RbMnVF₆ (space group P312, trigonal) by MACE-MPA-0 (machine-learned potential) -> lowest optical phonon frequency at Γ (imaginary shown as negative) 67.78 1/cm
ordered CrCo₂Sn₀.₇₅Si₀.₂₅ (space group R3̄m, rhombohedral) by SevenNet-l3i5 (machine-learned potential) -> lowest optical phonon frequency at Γ (imaginary shown as negative) -42.09 1/cm
Mg₃Cd₂ZnSe₆ (space group P3m1, trigonal) by DFT (PBEsol) -> lowest optical phonon frequency at Γ (imaginary shown as negative) 24.14 1/cm
Ti₂CoZn (space group P4/mmm, tetragonal) by HSE06 hybrid DFT -> lowest optical phonon frequency at Γ (imaginary shown as negative) 85.71 1/cm
Co₂Ag₂Cu₃ (space group I4mm, tetragonal) by EAM (force field) -> lowest optical phonon frequency at Γ (imaginary shown as negative) 60.25 1/cm
BaPbHgO₂I₂ (space group Cm, monoclinic) by DFT (PBEsol) -> lowest optical phonon frequency at Γ (imaginary shown as negative) 42.98 1/cm, average ε_∞ 5.796, mean long-wavelength refractive index 2.407
BaZnSb₂ (space group P4/nmm, tetragonal) by PET-OMAD-S (machine-learned potential) -> lowest optical phonon frequency at Γ (imaginary shown as negative) -89.31 1/cm
AgCuHgPbS₄ (space group I4̄, tetragonal) by PET-OMAD-S (machine-learned potential) -> lowest optical phonon frequency at Γ (imaginary shown as negative) 35.96 1/cm